First-principles data

According to LAK with a full core hole on r2SCAN geometries, an O atom (of a hydroxyl; neighbours Ga at 1.87 Å (which has 4 O), In at 2.14 Å (6 O); H at 1.022 Å; 1.02 Å from the defect) at interstitial H (charge +1; as a hydroxyl; nearest metals Ga at 2.3 Å, Zn at 2.5 Å, Zn at 2.7 Å, In at 2.8 Å and In at 3.5 Å) in amorphous InGaZnO₄ quenched at 270 K/ps (1 eV broadening, energies calibrated against the measured ZnO peak) (remark: not checked against measurements; a learned potential made the glass; includes a lasting rearrangement of the glass) has an O K-edge XANES peak height (absolute cross section, peak 1 of 4) of 0.88 Mb, an O K-edge XAS peak cross-section (peak 2 of 4) of 1.21 Mb, an O K-edge XANES intensity at the top of peak 3 of 4 (as a cross section) of 0.50 Mb and an O K-edge absorption cross section at the 4th of 4 peaks of 0.36 Mb.